First-principles data

According to r2SCAN, Oᵢ× in Fe₄Co (No. 87) (25-atom supercell) has a DOS near EF (about ±0.4 eV) of 0.438 states/eV per atom, a spin polarisation in the vicinity of the Fermi level of -40.88 %, a total spin moment ms of the cell of 63.28 μ_B and a largest atomic spin magnetic moment of 2.885 μ_B.
At the PBE level, a (112̄0)-oriented TiRh surface (No. 187) (8.6-Å-thick slab) shows a calculated electronic band gap of 0.0 eV. In experiments on bulk TiRh (phase not stated), the band gap is 0 eV (a metal, no gap).
According to PBEsol, the (100) surface of Ti2GeSi3 (C2) (8.4 Å film) has a DOS near EF (about ±0.2 eV) of 0.486 states/eV per atom.
At the LDA level, Gaᵢ× in Ga₂S₂Te (No. 109) (relative to the pure elements, supercell of 30 atoms) (remark: doubtful: it includes the strain energy of another functional's geometry) shows a formation energy E_f of 1.7 eV.
According to LDA, HfGeO₄ (No. 65) has an electron effective mass m* of 0.35 m0.
According to HSE06, a (112̄0) surface slab of ZnSiPAs (~8 Å thick, indexed on the ordered crystal's axes, outermost As replaced by Bi) has a conduction band minimum below the vacuum level of 4.0 eV.
At the PBE level, a (112̄0)-oriented TiAl surface (No. 187) (7.2-Å-thick slab) shows a surface formation energy of 1.5 J m⁻².
At the AM05 level, In substituting for Si in CaAl2Si2 (P-3m1) (1 in 12) shows a DOS near EF (about ±0.4 eV) of 0.207 states/eV per atom.
At the r2SCAN+D3(BJ)-ATM level, a 2D slab of 3R-WS₂ (1 ML) shows a cleavage energy of 0.3 J m⁻².
At the r2SCAN level, V_{Si}× (site 3 of 15) in GeSi₁₅ (No. 8) (Si-rich limit, 48-atom supercell) (remark: doubtful) shows a formation energy E_f of 4.0 eV.
According to PBE+D3(BJ), Mo_{W}× in WMoSe₃Te (No. 156) (24-atom supercell) has an average nearest-neighbor outward relaxation at the defect site of -0.002 Å and a largest displacement of a host atom of 0.007 Å.
At the PBE level, a neutral S interstitial in HfZr2S6 (P-3m1) (36-atom cell, from the pure elements) (remark: doubtful: it includes the strain energy of another functional's geometry) shows a formation energy E_f of 1.6 eV.